Calculated properties

Li2NbBiO6 (R-3, rhombohedral), +3% biaxial strain in the (0001) plane by SevenNet-0 (machine-learned potential) => energy relative to the unstrained cell 11.30 meV/atom, mean in-plane stress, positive in tension 4.991 GPa
CuAg7O4 (R-3m, rhombohedral), +1% biaxial strain in the (10-10) plane by BLYP+D3(BJ) => energy relative to the unstrained cell -0.061 meV/atom, mean in-plane stress, positive in tension -0.082 GPa
MgSiO3 ilmenite, -3% biaxial strain in the (0001) plane, other dimensions held by DFT (PBEsol) => energy relative to the unstrained cell 30.29 meV/atom, mean in-plane stress, positive in tension -19.15 GPa
ordered Ga0.75Al0.25As (P3m1, trigonal), +1.5% uniaxial strain along [0001], other dimensions held by DFT (PBEsol) => energy relative to the unstrained cell 2.352 meV/atom, uniaxial stress, positive in tension 2.185 GPa
SnP (I4mm), -2% biaxial strain in the (001) plane by PET-MAD-S 1.6 (machine-learned potential) => energy relative to the unstrained cell 11.56 meV/atom, mean in-plane stress, positive in tension -4.324 GPa
1T-HfSe2, -1.5% biaxial strain in the (0001) plane, other dimensions held by PBE+D3(BJ) => energy relative to the unstrained cell 5.265 meV/atom, mean in-plane stress, positive in tension -2.328 GPa
LiCd5O3F5 (R3m, rhombohedral), -1% biaxial strain in the (0001) plane by DFT (PBEsol) => energy relative to the unstrained cell 1.061 meV/atom, mean in-plane stress, positive in tension -1.066 GPa
ordered Mg0.5Zn0.5O (P-6m2, hexagonal), +0.8% uniaxial strain along [0001] by rigid-ion Morse (force field) => energy relative to the unstrained cell 0.448 meV/atom, uniaxial stress, positive in tension 1.602 GPa
Co6Pd (C2/m, monoclinic), -2% biaxial strain in the (100) plane by MEAM (force field) => energy relative to the unstrained cell 10.82 meV/atom, mean in-plane stress, positive in tension -7.391 GPa
Nb3Co3Ge2Si (P-62m), -3% biaxial strain in the (10-10) plane by PET-OMat-S (machine-learned potential) => energy relative to the unstrained cell 25.67 meV/atom, mean in-plane stress, positive in tension -10.22 GPa
MgZn3S3Te (P3m1, trigonal), -1.5% uniaxial strain along [11-20] by MACE-MPA-0 (machine-learned potential) => energy relative to the unstrained cell 0.968 meV/atom, uniaxial stress, positive in tension -0.896 GPa
MgCd3Zn2Te6 (P3m1, trigonal), -2% biaxial strain in the (0001) plane by DFT (PBEsol) => energy relative to the unstrained cell 6.461 meV/atom, mean in-plane stress, positive in tension -1.579 GPa
BaYMn2O5 (P4/mmm), +2.4% uniaxial strain along [001] by PET-OMat-S (machine-learned potential) (remark: not the ground state) => energy relative to the unstrained cell 3.365 meV/atom, uniaxial stress, positive in tension 3.143 GPa
L12 NiAu3 (Pm-3m), +3% uniaxial strain along [110], other dimensions held by MACE-MPA-0 (machine-learned potential) => energy relative to the unstrained cell 7.646 meV/atom, uniaxial stress, positive in tension 4.678 GPa
MoSSe (P-6m2, hexagonal), +1.5% biaxial strain in the (0001) plane by PBE+D3(BJ) => energy relative to the unstrained cell 5.909 meV/atom, mean in-plane stress, positive in tension 3.564 GPa
rhombohedral As, -2.4% uniaxial strain along [1-100] by SevenNet-l3i5+D3(BJ) (machine-learned potential) => energy relative to the unstrained cell 2.747 meV/atom, uniaxial stress, positive in tension -1.671 GPa
ordered Li0.8Na0.2F (I4/mmm, tetragonal), +3.38% shear strain between [001] and [100] by vdW-DF-cx => energy relative to the unstrained cell 1.510 meV/atom, shear stress 1.482 GPa
MnFeCoNi (Pmm2), +0.8% biaxial strain in the (001) plane by PET-OMat-S (machine-learned potential) => energy relative to the unstrained cell 1.340 meV/atom, mean in-plane stress, positive in tension 2.555 GPa
CsPbCl2Br perovskite (P4/mmm, tetragonal), +2.4% biaxial strain in the (100) plane, other dimensions held by DFT (PBE) => energy relative to the unstrained cell 6.923 meV/atom, mean in-plane stress, positive in tension 1.099 GPa
pre-perovskite PbTiO3 (I4/m), +2% uniaxial strain along [110], other dimensions held by MACE-MPA-0 (machine-learned potential) => energy relative to the unstrained cell 1.504 meV/atom, uniaxial stress, positive in tension 1.470 GPa
ZnSe, -2.25% biaxial strain in the (110) plane, other dimensions held by DFT (PBEsol) => energy relative to the unstrained cell 12.15 meV/atom, mean in-plane stress, positive in tension -3.802 GPa
MnHgSe2 (Cm), +1% uniaxial strain along [001] by SevenNet-0+D3(BJ) (machine-learned potential) => energy relative to the unstrained cell 0.224 meV/atom, uniaxial stress, positive in tension 0.271 GPa
ScAl2N3 (P63mc), +1.12% shear strain between [1-100] and [11-20] by r2SCAN meta-GGA => energy relative to the unstrained cell 0.447 meV/atom, shear stress 1.097 GPa
Ru2PS2Br (P21), +0.75% biaxial strain in the (001) plane by DFT-LDA => energy relative to the unstrained cell 2.131 meV/atom, mean in-plane stress, positive in tension 2.872 GPa
ordered In0.5Ga0.5P (P3m1, trigonal), +0.8% biaxial strain in the (0001) plane by PET-OMat-S (machine-learned potential) => energy relative to the unstrained cell 1.400 meV/atom, mean in-plane stress, positive in tension 1.167 GPa
CaPbF4 (R-3m, rhombohedral), -1% biaxial strain in the (0001) plane by PET-MAD-S 1.6 (machine-learned potential) => energy relative to the unstrained cell 1.098 meV/atom, mean in-plane stress, positive in tension -1.145 GPa
NbNi9Al2 (P4/mmm), +1.5% uniaxial strain along [100] by PET-MAD-S 1.6 (machine-learned potential) => energy relative to the unstrained cell 1.542 meV/atom, uniaxial stress, positive in tension 2.914 GPa
1T-SnSe2 (P-3m1, trigonal), +1.8% shear strain between [1-100] and [0001] by r²SCAN+D3(BJ) => energy relative to the unstrained cell 0.231 meV/atom, shear stress 0.150 GPa
ordered HgS0.2Se0.8 (R3m, rhombohedral), -2% uniaxial strain along [0001] by DFT (PBE) => energy relative to the unstrained cell 2.025 meV/atom, uniaxial stress, positive in tension -1.073 GPa
NbMoO5 (Amm2), +2.4% biaxial strain in the (001) plane by PET-OMat-S (machine-learned potential) => energy relative to the unstrained cell 18.84 meV/atom, mean in-plane stress, positive in tension 8.665 GPa
Li2CuO2 (C2/c, monoclinic), -1% uniaxial strain along [100] by DFT-LDA => energy relative to the unstrained cell 0.495 meV/atom
TaNbAs2P2 (Cm), +1% uniaxial strain along [001] by DFT (PBEsol) => energy relative to the unstrained cell 1.180 meV/atom, uniaxial stress, positive in tension 2.318 GPa